Simulation summary

When Rb2AuInI6 (P1) is calculated with r2SCAN+rVV10, the cell volume per atom is 44.0 Å^3/atom.
When Ta₈Ir (#148) is calculated with r2SCAN, the cell volume per atom is 17.4 Å^3/atom.
We ran r2SCAN on Zr₅MnGa₃ (#193) and found that its cell volume per atom is 19.4 Å^3/atom.
We ran PBE on K₂FeF₆ (#139) and found that its cell volume per atom is 16.5 Å^3/atom.